An Au interstitial (Au_i) in 4H-SiC (minimum-energy configuration at every charge state) was studied in HSE06 (remark: not checked against measurements), where its charge-state transition level (+/−) referenced to the VBM equals 2.25 eV, its ∂(ε(+1/-1) − E_VBM)/∂P equals 11 meV/GPa and its pressure coefficient of E_C − ε(+1/-1) equals -8 meV/GPa.
Within r2SCAN, an O atom (bonded to 2 Ga and 1 Zn; 3.23 Å from the defect) at an O vacancy (charge 0; the missing O was bonded to 1 In, 1 Ga and 2 Zn; nearest metals Ga at 1.6 Å, Zn at 1.8 Å, In at 2.2 Å, Zn at 2.6 Å and Ga at 3.5 Å) in low-density non-crystalline InGaZnO4 (mass density 5.53 g/cm³) (remark: such values missed their lab check; a learned potential made the glass) is found to have a ¹⁷O NMR quadrupolar coupling parameter C_Q of 4.78 MHz and an EFG asymmetry parameter η of 0.79.
The reaction O-H* + SiH(NMe2)3 → O-SiH(NMe2)2* + HNMe2 (SiH(NMe2)3 = tris(dimethylamino)silane) at a full inhibitor layer of (dimethylamino)trimethylsilane (bound by SiMe3(NMe2) + H* → SiC3H9* + C2H7N; 2.8 per nm²), less one molecule per cell, on amorphous SiO2 surface with an OH density of 4.1 nm⁻² (1.45 nm² supercell) was studied in r2SCAN+rVV10 (remark: an unconfirmed saddle; one patch of a glass that a learned potential made; the slab has a lower form), where its net Bader charge of the reacting O atom at the TS equals -1.59 e, its net Bader charge of the reacting H atom at the TS equals 0.53 e, its net Bader charge of the reacting Si atom at the TS equals 3.09 e and its net Bader charge of the reacting N atom at the TS equals -1.38 e.
the SiCl adlayer on the Si-terminated Mo5Si3(110) surface (surface cell area 1.01 nm²) was studied in rev-vdW-DF2 (remark: not checked against measurements), where its mean energy of formation per adspecies at a surface density of 8.0 nm⁻², relative to SiH4(g), HCl(g) and H2(g) equals -1.30 eV and its mean energy of formation per adspecies at a surface density of 9.0 nm⁻², relative to SiH4(g), HCl(g) and H2(g) equals -1.16 eV.